Simulation summary

bare Cu(111) vs. a-SiO2 (4.1 OH/nm²), initial uptake of HfCl4 after the inhibitor acetic acid (100 Pa; a layer with a one-molecule gap in each cell wherever it stays), 10 Pa precursor partial pressure by transition-state theory on r2SCAN+rVV10 (no better than guessing on published processes) (remark: this method missed its lab check on sticking probabilities; first steps on ideal surfaces, not a film's selectivity; one patch of a glass that a learned potential made; the slab has a lower form; this approach missed its lab check on selectivity; uptake on Cu(111) is rough; uptake on SiO2 may be too low) → base-10 logarithm of the uptake rate on Cu(111) relative to SiO2 at 150 °C 0.0, base-10 logarithm of the uptake rate on Cu(111) relative to SiO2 at 250 °C 0.2